Calculated properties

Compound  Case  Method  Remark  Result
the reaction CH3CH* → CH2CH* + H* on Al/Ni-terminated NiAl(110)  -  rev-vdW-DF2  not checked against measurements  reaction energy E_rxn, non-interacting separate adsorbates -0.08 eV
amorphous SiO2 with 4.1 Si-CH3 groups/nm²  reaction HfCp(NMe2)3 → Hf(C5H5)(NMe2)2* + NMe2* (opening one of the surface's Si-O bonds; HfCp(NMe2)3 = (cyclopentadienyl)tris(dimethylamido)hafnium), 1.45 nm² periodic slab model  rev-vdW-DF2//r²SCAN+rVV10  not checked against measurements; may include the release of crowding strain; one patch of a glass that a learned potential made; the slab may have a lower form  ΔE, separated reactants → adsorbed products -0.21 eV
hydroxylated monoclinic HfO2(-111) with terminal OH, bridging OH and H2O densities of 2.3, 2.3 and 2.3 nm⁻², respectively  etch step *Hf + *OH + HF(g) + HF(g) → *Hf-F + HF(g) + H2O(g) (HF turning OH into H2O, with a second HF as the proton's relay), in-plane supercell area: 1.31 nm2  ωB97M-V//r²SCAN+rVV10  not checked against measurements; the product is barely a minimum  reaction energy from the separated reactants to the adsorbed products, before desorption -2.29 eV
CH3C* → CH2C* + H* on the Si-terminated NiSi2(111) surface  -  RPBE//rev-vdW-DF2  not checked against measurements  reaction energy E_rxn, non-interacting separate adsorbates 0.06 eV
pristine Cu(111)  reaction [C4H4N]* + HfCp(NMe2)3 → NMe2* + [C4H4N]Hf(C5H5)(NMe2)2* (HfCp(NMe2)3 = (cyclopentadienyl)tris(dimethylamido)hafnium) at a full inhibitor layer of pyrrole (bound by pyrrole → C4H4N* + ½ H2; 4.0 per nm²), 1.48 nm² periodic slab model  rev-vdW-DF2//r²SCAN+rVV10  not checked against measurements; a surface atom is drawn up, over an unknown barrier  ΔE, separated reactants → adsorbed products 0.15 eV
cyclo[C(C(CH2)(CH3))CHCHC(CH3)CHCH]_ad + O_ad → cyclo[C(C(CH2)2)CHCHC(CH3)CHCH]_ad + OH_ad on the (10-15) surface of Ru  -  optB88-vdW//rev-vdW-DF2  not checked against measurements  reaction energy E_rxn, non-interacting separate adsorbates 0.18 eV
phosphosilicate glass with one P to eight Si (modelled as Si32P4O74)  reaction P-O + HCl → P-Cl + H-O of one molecule with one P-O bond, at one 1.6 Å bond picked for a low transition state, with the attacked P bonded to 4 O, and the leaving O to 2 P at an angle of 133° to the bond  rev-vdW-DF2 on r²SCAN+rVV10 geometries  the same calculation in r2SCAN+rVV10 missed its lab check on reaction energies; the glass is a bond-switching model  ΔE_r with respect to the isolated gas molecule and the empty glass host (exothermic if < 0) 0.82 eV
SiClF(a) → SiCl(a) + F(a) step on the C49-TiSi2(021) slab terminated by Si (bulk cell with a < c < b)  -  optB88-vdW//rev-vdW-DF2  not checked against measurements  reaction energy E_rxn, non-interacting separate adsorbates -0.10 eV
the reaction Al(CH3CH(CH2)CH3)(CH3O)* → Al(CH3O)* + CH3CH(CH2)CH3* on Al-terminated Al3Ta(110)  -  RPBE//rev-vdW-DF2  this method puts whole depositions too far uphill  reaction energy E_rxn, non-interacting separate adsorbates 0.85 eV
the reaction SiOC(CF3)(CHC(CF3)(O))* → hfac* + Si* on Ir(111)  hfac: hexafluoroacetylacetonate  r²SCAN+rVV10//rev-vdW-DF2  not checked against measurements  reaction energy E_rxn, non-interacting separate adsorbates 0.37 eV
pristine Mo(110) surface  etch step ClF3(g) → Cl (on 3 Mo) + 3 F (each on 3 Mo) (ClF3 breaking its Cl-F bond), in-plane supercell area: 1.12 nm2  RPBE//r²SCAN+rVV10  not checked against measurements  reaction energy with the separated reactants as the zero of energy -11.05 eV
cyclo[CH(SiH)CHCHCHCH](a) → cyclo[CH(Si)CHCHCHCH](a) + H(a) step on a TaSi2(10-12) slab with Si termination  -  r²SCAN+rVV10//rev-vdW-DF2  not checked against measurements  reaction energy E_rxn, non-interacting separate adsorbates -0.27 eV